ordered Na0.5Li1.5CuAs (Pm)
functional: PET-MAD-S 1.6 (machine-learned potential)
transverse elastic wave velocity in the polycrystal: 2.349 km/s
Debye temperature from elastic constants: 301.8 K